Computed values

With r²SCAN, we obtain for the recoil ejection of Cl from the surface of HCl-modified Si(100) (5.1 HCl nm⁻² added to the bare p(2×2) buckled-dimer surface) (Cl knocked outward at 0° to the surface normal, no atom higher, 1 Cl-Si bond to the substrate, 1.18 nm² supercell at 0 K) (remark: this method missed its lab check on differences between elements' cohesive energies) a frozen-atom removal energy (to take neutral Cl far away with every atom frozen) of 4.19 eV.